DFT results

1. amorphous InGaZnO4, O atom (bonded to 2 Ga and 1 Zn; 2.52 Å from the defect) at an O vacancy holding one H (charge -1; as H on metal; the missing O was bonded to 2 Ga and 2 Zn; nearest metals Zn at 2.0 Å, Ga at 2.0 Å, Zn at 2.0 Å, Ga at 2.4 Å and Zn at 3.3 Å): r²SCAN (remark: such values missed their lab check; a learned potential made the glass; metals trap two of the electrons, and in HSE06 such forms are almost never as stable as charge +1) quadrupole coupling C_Q of ¹⁷O 3.50 MHz, field-gradient asymmetry η 0.37